Simulation summary

1. rhombohedral Zn₇S₄Se₃ [#160], R3m chemical order, 14% hetero-pairs: r2SCAN total energy with respect to the R3m configuration with 29% unlike-atom pairs -0.183 meV atom⁻¹
2. rhombohedral Ge₇S₃Se₄ [#160], R3m chemical order, 43% hetero-pairs: PBE total energy with respect to the R3m configuration with 29% unlike-atom pairs -0.051 meV atom⁻¹